First-principles data

DFT (r2SCAN) predicts that an O atom (bonded to 4 In; 3.12 Å from the defect) at an O vacancy (charge 0; the missing O was bonded to 2 In and 1 Ga; nearest metals In at 1.6 Å, In at 1.8 Å, In at 2.7 Å, Ga at 2.8 Å and Ga at 3.4 Å) in amorphous InGaZnO_x (In/Ga/Zn molar ratio 2/1/1) (remark: not checked against measurements; a learned potential made the glass; with the core hole its sign may differ) has a ΔE_B(O 1s, initial state) with respect to the pristine-film O average of 0.05 eV and an O 1s binding energy shift without final-state effects, relative to the same atom in the absence of the defect of -0.36 eV.
rev-vdW-DF2 predicts that an ordered monolayer of the carboxylic acid C19H38O2 (R-COOH → RCOO* + H*, R = octadecyl, H* on a surface anion) on bare monoclinic WO3(001) (3.69 molecules per nm², 2 per cell) (remark: this kind of calculation missed its lab check; protons moved, so the layer isn't quite the equation's product) has a SAM thickness (uncoated surface's top atom to molecules' top atom, H atoms excluded) of 16.0 Å.
r²SCAN-D4//ωB97X-D3(BJ) gives dissociative ionization of gaseous NFBr2 into NFBr + Br⁺ + 2 e⁻ by electron impact (remark: not checked against measurements) a 0 K thermochemical limit for the reaction of 12.88 eV.
ωB97M-V//ωB97X-D3(BJ) gives the reaction Al(CF3)Cl2⁺(g) → AlCl2⁺(g) + CF3(g) (remark: not checked against measurements) a dissociation energy at 0 K of 0.56 eV.
scalar-relativistic MP2 gives an isolated neutral Rh–Lu atom pair (lowest potential curve found, separated-atom asymptote set to zero) (remark: not checked against measurements; far from CCSD(T), as second order isn't enough) an interaction energy at a separation of 1.8 Å of -4.132 eV and an interaction energy at a separation of 2 Å of -6.038 eV.
RPBE on rescaled r²SCAN geometries predicts that a free-standing (110) nanofilm (thickness 2.83 nm) of CuAl2 (copper dialuminide) (I4/mcm, tetragonal) ([1-1-1] transport at 300 K, 27 atomic layers, two Al-terminated surfaces with an as-cut outer Al–Cu interlayer distance of 0.77 Å) (remark: not checked against measurements) has a ballistic conductance per unit width of 32.4 G₀/nm, a conductance per unit cross-section in the ballistic limit of 0.870 ×10¹⁵ S/m², a bulk-normalized ballistic conductance per area of 0.896 and a CRTA conductivity divided by the bulk value at identical τ of 0.766.
r²SCAN+rVV10 gives the removal of one surface atom as TaF5(g) on rearranged form of amorphous Ta2O5 with OH, after adsorbing 4.7 HF per nm² (1.27 nm² cell) (remark: not checked against measurements; a rebuilt layer, which a real surface needn't reach; an upper bound; one patch of a glass that a learned potential made) a ΔE_removal at the most favorable site found, with any ligands drawn from the surface of 4.81 eV.
scalar-relativistic r²SCAN gives an isolated pair of neutral Ge and Tc atoms (lowest electronic state found, spin-unrestricted) an excess of α over β electrons at an interatomic distance of 0.3 Å of 1, an excess of α over β electrons at an interatomic distance of 0.35 Å of 3, an excess of α over β electrons at an interatomic distance of 0.4 Å of 3, an excess of α over β electrons at an interatomic distance of 0.45 Å of 3, an excess of α over β electrons at an interatomic distance of 0.5 Å of 1 and an excess of α over β electrons at an interatomic distance of 0.6 Å of 1.
a mean-field microkinetic model on r²SCAN+rVV10//rev-vdW-DF2 (worse than guessing on published processes) predicts that thermal atomic layer deposition of RhSi from Rh(CH2CHCH2)(CO)2 and then SiH3Cl on the silicon-terminated RhSi(011) surface (MnP structure, b < a < c) (doses: 10 Pa for 2 s then 100 Pa for 10 s, with 5 s purges) (remark: this model missed its lab check; growth from the precursor alone may be false; the model has no sink for the precursor's carbon, so any that stays limits growth; some by-products' volatility is assumed; self-limited growth) has a net Rh GPC at 300 °C of 4.8 atoms/nm² and a net Si GPC at 300 °C of 6.4 atoms/nm².
DFT (r2SCAN) predicts that a pair made of phosphorus incorporated on the silicon sublattice and carbon incorporated on the silicon sublattice (PSi–CSi) in beta-silicon nitride (defect charge of -3) (remark: such values missed their lab check) has a nitrogen 1s initial-state core-level shift (CLS) in binding energy with respect to the pristine crystal, for the one atom with the lower value among 2 inequivalent types 1.7 Å from the center of the defect of -1.24 eV, an initial-state chemical shift of the nitrogen 1s binding energy, referenced to the perfect lattice, for the atom with the higher value of 2 distinct kinds lying 1.7 Å from the centre of the defect of -1.12 eV, an initial-state chemical shift of the nitrogen 1s binding energy for one atom 1.8 Å from the centre of the defect, referenced to the perfect lattice of -2.91 eV, a nitrogen 1s initial-state core-level shift (CLS) in binding energy with respect to the pristine crystal, for the one atom with the lower value among 2 inequivalent types 2.4 Å from the center of the defect of -0.70 eV, an initial-state chemical shift of the nitrogen 1s binding energy, referenced to the perfect lattice, for the atom with the higher value of 2 distinct kinds lying 2.4 Å from the centre of the defect of -0.52 eV and an initial-state chemical shift of the silicon 2p binding energy for one atom 2.5 Å from the centre of the defect, referenced to the perfect lattice of -1.20 eV.
B2GP-PLYP-D3(BJ)//ωB97X-D3(BJ) gives gaseous AlF3(NCMe) (name: (acetonitrile)trifluoroaluminium) (remark: not checked against measurements) a first vertical ionization energy of 13.12 eV, an adiabatic ionization potential of 12.23 eV, an adiabatic electron affinity of 0.88 eV and a VDE of the anion of 2.48 eV.
r²SCAN+rVV10 predicts that a C atom (in C2H6Al; bonded to 3 H and Al, and to Mo of the surface) of reacted AlMe2Cl (split into C2H6Al (on Mo) and Cl (on Mo)) on bare (110)-oriented molybdenum surface (surface coverage 0.89 nm⁻²) (remark: other products may be lower) has a smallest bonded C–H distance of 1.09 Å, a distance from C to its farthest bonded H neighbor of 1.11 Å, a r(C-Al) of 2.06 Å, a C–Mo(surf) bond length of 2.51 Å and a height relative to the topmost heavy atom of the surface before adsorption of 2.6 Å.